We ran transition-state theory on HSE06-D3(BJ)//r2SCAN+rVV10 on Mo(CO)6 adsorbed on dried a-SiO2 with strained, exposed Si sites and 1.4 free OH/nm² (cell footprint 1.45 nm², gas pressure set to 10 Pa) (remark: not checked against measurements; one patch of a glass that a learned potential made; the slab has a lower form) and found that its common logarithm of the fraction of sites occupied by the intact molecule at equilibrium at 250 °C, disregarding reactions is -6.6.